CaGa2Mg(110) (No. 225), 12.2 Å film | LDA | work function Φ: 3.3 eV